{"compound": "metal-ferroelectric-metal stack of (001)-oriented P4mm PbZr0.5Ti0.5O3 and Cr(001) electrodes at zero bias", "system": "16 cation planes thick, ending in (Zr,Ti)O2 below and PbO above, ordered alloy, bcc Cr strained to fit the film, abrupt single-domain model, polarized toward the top interface, planes counted from the interface that the polarization points away from", "method": "r²SCAN+rVV10", "remark": "not checked against measurements", "Fermi-level density of states of cation layer 7 [per eV per cation]": 1.1e-05, "Fermi-level density of states of cation layer 8 [per eV per cation]": 1.6e-05, "Fermi-level density of states of cation layer 9 [per eV per cation]": 5.6e-06, "Fermi-level density of states of cation layer 10 [per eV per cation]": 0.00013, "Fermi-level density of states of cation layer 11 [per eV per cation]": 5.8e-05, "Fermi-level density of states of cation layer 12 [per eV per cation]": 0.0012}
{"compound": "metal-ferroelectric-metal stack of (001)-oriented P4mm PbZr0.5Ti0.5O3 and Au(001) electrodes at zero bias", "system": "16 cation planes thick, ending in (Zr,Ti)O2 below and PbO above, ordered alloy, fcc Au strained to fit the film, abrupt single-domain model, polarized toward the top interface, planes counted from the interface that the polarization points away from", "method": "r²SCAN+rVV10", "remark": "not checked against measurements", "Fermi-level density of states of cation layer 7 [per eV per cation]": 1.3e-06, "Fermi-level density of states of cation layer 8 [per eV per cation]": 7.4e-08, "Fermi-level density of states of cation layer 9 [per eV per cation]": 6.4e-07, "Fermi-level density of states of cation layer 10 [per eV per cation]": 4.4e-07, "Fermi-level density of states of cation layer 11 [per eV per cation]": 1e-05, "Fermi-level density of states of cation layer 12 [per eV per cation]": 2.2e-05}
{"compound": "polar Pca2_1 HfO2(001) slab between the (110) faces of two molybdenum electrodes shorted together", "system": "8 cation planes thick, bcc Mo strained to fit the film, abrupt single-domain model, polarization counted from cubic fluorite, polarized from bottom to top, with one O moved from the film's outermost layer into the electrode at the bottom interface, one per 79 Å², neutral cell, planes counted from the interface that the polarization points away from", "method": "r²SCAN+rVV10", "remark": "not checked against measurements", "Fermi-level density of states of cation layer 7 [per eV per cation]": 0.0079, "Fermi-level density of states of cation layer 8 [per eV per cation]": 0.19}
{"compound": "a shorted capacitor of polar (Pca21) Hf0.5Zr0.5O2 (001) between Mo(110) electrodes", "system": "8 cation planes thick, ordered alloy, bcc Mo strained to fit the film, abrupt single-domain model, polarization counted from cubic fluorite, with Hf in place of all the outermost cations at its top interface, polarized away from the top interface, planes counted from the interface that the polarization points away from", "method": "r²SCAN+rVV10", "remark": "not checked against measurements", "Fermi-level density of states of cation layer 7 [per eV per cation]": 0.0081, "Fermi-level density of states of cation layer 8 [per eV per cation]": 0.15}
{"compound": "short-circuited Pt(111)/wurtzite Al0.67Sc0.33N(0001)/Pt(111) capacitor", "system": "8 cation planes thick, ordered alloy with zigzag chains of the rarer cation, fcc Pt strained to fit the film, abrupt single-domain model, polarized from bottom to top, with one N vacancy in the outermost layer at the bottom interface, one per 55 Å², neutral cell, planes counted from the interface that the polarization points away from", "method": "r²SCAN+rVV10", "remark": "not checked against measurements", "Fermi-level density of states of cation layer 7 [per eV per cation]": 0.010, "Fermi-level density of states of cation layer 8 [per eV per cation]": 0.017}